We ran RPBE//r²SCAN+rVV10 on the reaction H(g) → H(surface) on monolayer MoS2, after adsorbing 5.7 H per nm² (1.40 nm² cell) (remark: not checked against measurements; a rebuilt layer, which a real surface needn't reach; its electronic state is in doubt) and found that its mean reaction energy between zero coverage and this coverage is -1.18 eV.
We ran HSE06//r²SCAN+rVV10 on the reaction OH(surface) + 1/2 Cl2(g) → Cl(surface) + 1/2 O2(g) + 1/2 H2(g) on GaN(10-10), with one OH on each top Ga and one H on each top N, after replacing 1.0 OH per nm² by Cl (0.99 nm² cell) (remark: not checked against measurements) and found that its mean reaction energy between zero coverage and this coverage is 1.09 eV.